At the PBEsol level, a B_Si center (site 2 of 4) in tetragonal CSi₇ in P4̄m2 (1/28 substitution) shows a substitution energy E_sub of 1.4 eV.
According to HISS, a (100)-oriented tetragonal strontium cobalt tungstate surface in I4/m (d_slab = 11.0 Å) (remark: not the ground state) has a calculated energy band gap of 3.1 eV.